[HSE06] Pb₃CdSnTe₅ (space group R3m), R3m order with 7% unlike pairs (remark: doubtful: it includes the strain energy of another functional's geometry): energy relative to the R3m order with 29% unlike pairs = 5.100 meV/atom